Simulation summary

We ran r2SCAN ΔSCF on r2SCAN+rVV10 geometries on a surface Ru atom (bonded to 9 Ru, and to Al of the adsorbate; level with the adsorbate-free surface's top heavy atom; one of 2 alike) beside reacted AlHMe2 (split into CH4Al (on Ru) and CH3 (on Ru)) on bare Ru(0001) surface (at a coverage of 0.99/nm²) (remark: its lab check passed, but had no case like this; other products may be lower) and found that its E_B(Ru 3d5/2) (E_F = 0, calibrated to one experimental line) is 279.55 eV, its Ru 3d5/2 CLS relative to the substrate component is -0.44 eV, its Ru 3d5/2 CLS in the initial-state approximation, relative to the substrate peak is -0.40 eV and its Ru 3d5/2 core-level shift from the substrate line (final-state part only) is -0.04 eV.
We ran r2SCAN ΔSCF on r2SCAN+rVV10 geometries on a surface Ru atom (bonded to 6 Al and 4 Ru, and to S and O of the adsorbate; 0.1 Å above the adsorbate-free surface's top heavy atom) beside reacted SOCl2 (split into OS (on Al and Ru) and 2 × Cl (on Al and Ru)) on clean (110) surface of RuAl (at a coverage of 1.00/nm²) (remark: its lab check passed, but had no case like this; its calibration, in a metal, may not carry over; other products may be lower) and found that its E_B(Ru 3d5/2) (E_F = 0, calibrated to one experimental line) is 279.05 eV.
When a Ru atom (in C5H5Ru; bonded to 5 C, and to O and 3 Ir of the surface) of the adsorbed product of the step RuCp2 → Ru(C5H5)* + C5H5* on Ir(111)-(2×2) with 0.25 ML of O in fcc sites (at a coverage of 0.98/nm²) is calculated with PBEsol ΔSCF on r2SCAN+rVV10 geometries (remark: its lab check passed, but had no case like this; its calibration, in a metal, may not carry over; the product may have lower forms; less sure for a transition metal in a compound), the E_B(Ru 3d5/2) (E_F = 0, calibrated to one experimental line) is 279.89 eV.